DFT results

With r2SCAN, for the best-conducting or the mean polarisation, we obtain for PtSn$_{4}$ intermetallic (Ccce) (remark: above a zero of ε1 at 1.06 eV that is too damped to count) an energy of the first plasmon for the polarisation of highest conductivity or averaged over polarisations of 14.56 eV. Calculations on AlRhSb2O8 (Imm2) with a learned potential, Reuss's bound at 300 K, on a structure that the potential relaxed and DFT didn't yield a bulk modulus in the Reuss approximation at room temperature computed with a machine-learned force field of 226.8 GPa. With r2SCAN with spin-orbit coupling, we obtain for rubidium hafnium sulfide (Rb$_{4}$HfS$_{4}$) (I-42m) a valley splitting energy at the top of the valence band with the r2SCAN meta-GGA of 0.000 meV. Calculations on Ba$_{2}$Bi intermetallic (I4/mmm) with r2SCAN+rVV10 yield an E$_{form}$ of -0.83 eV/atom. With DFT-r2SCAN, we obtain for Os2BeAl (Fm-3m) an E$_{form}$ of -0.13 eV/atom. Calculations on Y$_{2}$WOs$_{3}$Al$_{8}$ intermetallic (Cmcm) with a learned potential, on a structure that the potential relaxed and DFT didn't yield a mean atomic volume of the structure optimised with a machine-learned potential and not with DFT of 16.80 Å³ per atom, a formation energy from a machine-learning potential on its own relaxed structure without DFT relaxation of -0.480 eV/atom and a MLIP energy above competing phases (MLIP-relaxed structure, no DFT relaxation) of 85 meV atom⁻¹. Calculations on Nb$_{6}$MoPd intermetallic (R-3m) with r2SCAN+rVV10 yield an integrated solar absorptance A$_{sol}$ of an optically flat surface of 29 %, a plasmonic quality factor −ε$_{1}$/ε$_{2}$ at 633 nm of 0.48, a reflectivity at 633 nm of 69 %, a visible light transmittance of a film 10 nm thick of 17 %, a polarization-dependent reflectance difference (633 nm) of 2 points and an imaginary part of the interband dielectric function averaged over 800–2500 nm of 70.5. With optB86b-vdW, we obtain for In2SeS (R3m) an E$_{form}$ of -0.51 eV/atom. With PBEsol, quasi-harmonic to first order, we obtain for iridium germanide (IrGe) (Pnma) an average linear thermal expansion coefficient at room temperature (PBEsol) of 7.8 ppm/K, a linear thermal expansivity α averaged from 300 K to 1000 K using the PBEsol functional of 8.2 ppm/K, a thermodynamic Gruneisen parameter γ$_{th}$ from PBEsol at room temperature of 1.67 and a thermal pressure coefficient αK_T at room temperature (PBEsol) of 4.30 MPa/K. Calculations on zinc sulfide (Zn$_{3}$S$_{4}$) (C2/c) with DFT-r2SCAN yield a bulk modulus B of 67 GPa. Measurements on SrO (Fm-3m) find a density of 5.009 g/cm³ (298 K). Calculations on strontium oxide (P6$_{3}$/mmc) with optB86b-vdW yield a theoretical density of 4.25 g/cc and an energy relative to the most stable decomposition products of 105 meV atom⁻¹. With r2SCAN+rVV10 with independent particles and HSE06's gap, at long wavelengths, we obtain for delafossite CuInO2 (R-3m) a static birefringence Δn (IPA) of 0.163 and a static refractive index in the independent-particle approximation of 2.08. Calculations on CaLuNO (P4/mmm) with a calculation of effective masses (r2SCAN on HSE06's structure, without spin-orbit coupling) yield an effective hole mass m$_{h}$* along the direction of smallest mass of 0.25 m0, a highest hole effective mass in any crystal direction of 3.08 m0, a separation ΔE between the top valence band and the next lower band at the hole band edge of 0.00 eV, a smallest splitting between the lowest and next conduction bands near the conduction band minimum of 2.33 eV, a minimum splitting between the top two valence bands near the VBM of 0.00 eV and an abs(E$_{c}$↑ − E$_{c}$↓) of 0.00 eV. Calculations on TiAl3-type Pt$_{3}$Ta with DFT-r2SCAN yield a ρ$_{ph}$(300 K) along the best-conducting direction (r2SCAN) of 9.50 μΩ cm, a ρ$_{max}$/ρ$_{min}$ over crystal directions in r2SCAN of 1.49, a phonon-limited resistivity at 77 K from the Ziman formula (r2SCAN) of 2.18 μΩ cm, a r2SCAN phonon-limited TCR at room temperature of 0.352 % per K, a Drude transport lifetime τ$_{tr}$ at room temperature of 18.9 fs and a plasma energy ħω_p (r2SCAN) of 4.61 eV. With DFT-r2SCAN, we obtain for AgFeSe2 (P-4m2) an E$_{form}$ of -0.29 eV/atom. With DFT-HSE06, we obtain for Sr3GeS4 (Cm) a calculated smallest direct band-gap energy E$_{g}$,dir of 2.74 eV.